Simulation summary

Cs2MnF2Br4 [I4/mmm] | PBEsol | electron effective mass m*: 0.78 m_0
Cu4InGaAl2S8 [Amm2], +2% uniaxial strain along [100] | r²SCAN | electron effective mass m*: 0.22 m_0